Calculations on the (001) surface of Ba2AgO4 (I4/mmm) (19.3 Å film) with DFT-HSE06 yield an E_vac − E_F of 3.68 eV.
Calculations on Rb3Li3Zn2CdS6 (F222) with DFT-PBEsol yield a formation energy per atom of -1.13 eV per atom.